Computed values

Compound  Symmetry  Theory  Onset of direct absorption at 1 per μm [eV]  Calculated onset above band gap [eV]  Onset of direct absorption at 10 per μm [eV]  Direct absorption at 589 nm [per μm]  Efficiency of an ideal solar cell 0.5 μm thick by direct absorption [%]
monoclinic BiPtF7  P2_1/c  r²SCAN shifted to the HSE06 gap + spin-orbit coupling  3.90  0.15  4.58  0.00  0.1
monoclinic Sr2ScNbO6  P2_1/c  r²SCAN shifted to the HSE06 gap  4.79  0.20  5.02  0.00  0.0
Li(NH3)Cl  Cmc21  r²SCAN+rVV10 shifted to the HSE06 gap  6.68  0.11  7.55  0.00  0.0
monoclinic C6H18Cl2N2O2Zn  P2_1  r²SCAN+rVV10 shifted to the HSE06 gap  6.73  0.17  7.24  0.00  0.0
monoclinic Bi2F7  P2_1/m  r²SCAN+rVV10 shifted to the HSE06 gap  3.09  0.29  3.26  0.00  4.0
C12H22B12Cl12N4  P-1  r²SCAN+rVV10 shifted to the HSE06 gap  5.71  1.01  6.16  0.00  0.0
orthorhombic SiH2Cl2  Fdd2  r²SCAN+rVV10 shifted to the HSE06 gap  7.34  0.75  7.60  0.00  0.0
tetragonal AgBiF4  P4/mmm  r²SCAN shifted to the HSE06 gap  5.41  1.60  5.94  0.00  0.0